DFT results

At the DFT-r2SCAN level, Cu3Pt3S8 [R-3m] shows a crystal density of 6.78 g cm⁻³, an energy relative to competing phases of 8 meV per atom, an E_coh of 4.13 eV per atom and a DOS at E_F of 0.21 per eV per atom.
At the RPBE level, a (114)-oriented surface of Mn3Co4Ge [No. 139] shows a specific surface energy of 1.97 J m⁻².
At the r2SCAN+rVV10 level, Ag2HgSnS4 [No. 31] shows a cell volume per atom of 24.3 A^3/atom.
According to r2SCAN+rVV10, ZrZn15Sn16Sb16P16 [No. 1] has a heat of formation of -0.14 eV per atom.